Simulation summary

When Sc3B5As7P in Pm is calculated with PBEsol, the density ρ is 4.744 g/cm³, the avg. NN distance rNN is 2.126 Å, the unit-cell parameter a is 5.639 Å, the b lattice parameter is 3.353 Å, the unit-cell edge length c is 13.94 Å and the conventional unit cell angle β is 98.65 deg.
When cubic VLi6Br2Cl6 in Fm-3m is calculated with r²SCAN, the density ρ is 2.728 g/cm³, the avg. NN distance rNN is 2.555 Å, the unit-cell parameter a is 10.42 Å, the Cl–neighbour distance averaged over the 5 closest atoms is 2.586 Å and the Br–neighbour distance averaged over the 5 closest atoms is 2.606 Å.
We ran PBE on rhombohedral Bi2CuKO6 in R32 and found that its density ρ is 7.101 g/cm³, its avg. NN distance rNN is 2.100 Å, its unit-cell parameter a is 5.772 Å, its unit-cell edge length c is 14.99 Å, its Cu–neighbour distance averaged over the 3 closest atoms is 1.985 Å and its K–neighbour distance averaged over the 3 closest atoms is 2.480 Å.
We ran r²SCAN on Pd2Pt2SiGe3 in I4mm and found that its density ρ is 11.33 g/cm³, its avg. NN distance rNN is 2.492 Å, its unit-cell parameter a is 4.970 Å, its unit-cell edge length c is 10.07 Å, its Pd–neighbour distance averaged over the 6 closest atoms is 2.582 Å and its Pt–neighbour distance averaged over the 6 closest atoms is 2.587 Å.
We ran PBE on rhombohedral WSO6 in R-3 and found that its density ρ is 6.298 g/cm³, its avg. NN distance rNN is 1.687 Å, its unit-cell parameter a is 4.816 Å, its unit-cell edge length c is 12.28 Å, its W–neighbour distance averaged over the 6 closest atoms is 1.916 Å and its S–neighbour distance averaged over the 6 closest atoms is 1.655 Å.
We ran PBEsol on orthorhombic GeSnO4 in Pmn2_1 and found that its density ρ is 6.548 g/cm³, its avg. NN distance rNN is 1.941 Å, its unit-cell parameter a is 3.066 Å, its b lattice parameter is 9.230 Å, its unit-cell edge length c is 4.577 Å and its Sn–neighbour distance averaged over the 6 closest atoms is 2.049 Å.
When triclinic Pt3Te2Se2S2 in P1 is calculated with PBEsol, the density ρ is 9.662 g/cm³, the avg. NN distance rNN is 2.505 Å, the unit-cell parameter a is 6.160 Å, the b lattice parameter is 6.170 Å, the unit-cell edge length c is 6.197 Å and the Se–neighbour distance averaged over the 3 closest atoms is 2.528 Å.
We ran r²SCAN on BaSrZnWO6 in F-43m and found that its density ρ is 7.248 g/cm³, its avg. NN distance rNN is 2.129 Å, its unit-cell parameter a is 8.054 Å, its Sr–neighbour distance averaged over the 12 closest atoms is 2.849 Å and its Ba–neighbour distance averaged over the 12 closest atoms is 2.849 Å.
We ran PBEsol on HfTiO4 in P4/nbm and found that its density ρ is 7.859 g/cm³, its avg. NN distance rNN is 1.916 Å, its unit-cell parameter a is 5.028 Å, its unit-cell edge length c is 4.854 Å and its Ti–neighbour distance averaged over the 4 closest atoms is 1.865 Å. Measurements on HfTiO4 (Pbcn) find a density of 7.21 g/cm³.
We ran LDA on Zn2SeS in P-4m2 and found that its density ρ is 4.985 g/cm³, its avg. NN distance rNN is 2.336 Å, its S–neighbour distance averaged over the 4 closest atoms is 2.315 Å and its Se–neighbour distance averaged over the 4 closest atoms is 2.398 Å.
We ran PBE on cubic SnTa6Sb in Pm-3 and found that its density ρ is 14.70 g/cm³, its avg. NN distance rNN is 2.725 Å, its unit-cell parameter a is 5.311 Å, its Sb–neighbour distance averaged over the 12 closest atoms is 2.966 Å and its Sn–neighbour distance averaged over the 12 closest atoms is 2.971 Å.
When triclinic PtPdSe4O10 in P-1 is calculated with rVV10, the density ρ is 5.436 g/cm³, the avg. NN distance rNN is 1.788 Å, the unit-cell parameter a is 5.762 Å, the b lattice parameter is 6.721 Å, the unit-cell edge length c is 7.074 Å and the Pt–neighbour distance averaged over the 4 closest atoms is 2.053 Å.